Compound	Symmetry	Method	Remark	Result
LiCa2AlSi2	Ibam	DFT-HSE06	-	calculated VBM–CBM gap 0.00 eV
Y₄PdCu₃	Pmm2	DFT-r2SCAN	-	hyperbolic spectral bandwidth Δ(ħω) 0.00 eV; mean imaginary part of the interband dielectric function from 800 to 2500 nm 41
Li₃TbDy₂Se₆	C2/m	DFT-HSE06	4f levels left out	calculated VBM–CBM gap 2.33 eV
Ba2LaAg3O6	P4/mmm	DFT-r2SCAN	-	Ag 4d partial density of states at the Fermi level per eV per Ag atom 0.19; Ba 5d partial density of states at the Fermi level per eV per Ba atom 0.002; La 5d partial density of states at the Fermi level per eV per La atom 0.016; La 4f partial density of states at the Fermi level per eV per La atom 0.007; O 2p partial density of states at the Fermi level per eV per O atom 0.11
Sc₄RuBi	C2/c	DFT-r2SCAN	-	μ_0M_s 0.073 T; spin polarization of the density of states at the Fermi level -5 %
Pt₅Cu₄Zn	P4/mmm	DFT-r2SCAN	-	R at λ = 450 nm 54 %; R at λ = 550 nm 57 %; R at λ = 633 nm 64 %; R at λ = 650 nm 65 %
ScNi₆In₆	Immm	DFT-r2SCAN	-	rigidity modulus 56.0 GPa; Young modulus 146 GPa; transverse contraction ratio 0.30; mass per unit volume 8.67 g/cc; bulk modulus −V(∂P/∂V) 124 GPa; AU 0.32
CsLiNpBr₆	P-31c	DFT-HSE06	-	calculated Eg^dir 3.25 eV
Y₅Fe₂Te₂	Cmcm	r2SCAN+rVV10	-	average Y Bader charge 1.31 e; average Fe Bader charge -1.67 e; average Te Bader charge -1.60 e
Sr₅N₂S₂	C2/m	DFT-HSE06	-	calculated VBM–CBM gap 1.67 eV
sulphur dioxide	Aea2	r2SCAN + SOC	-	energy separation of the spin-split valence bands 0.00 meV; spin-orbit-induced spin splitting in the conduction band 0.00 meV
vanadium(III) oxyfluoride	Pmn2₁	r2SCAN+U	-	average Bader volume of V 8.2 Å3; average Bader volume of O 12.8 Å3; average Bader volume of F 12.0 Å3